Calculated properties

formula & case & method & remark & ETS (relative to separated reactants) [eV] \\
\hline
single-silanol-terminated (101) surface of α-cristobalite SiO2 with a hydroxyl density of 4.9 nm⁻² & etch step (*O)SiF3 + HCl(g) + NH3(g) → *OH + NH3(g) + SiClF3(g) (HCl breaking the last Si-O back bond, with NH3 as the proton's relay; once the site has reacted with 2 HF), cell area 1.63 nm² & r2SCAN+rVV10 & this method missed its lab check on barriers; a higher saddle may lie on the way; the saddle covers only a later part of the step & -0.50 \\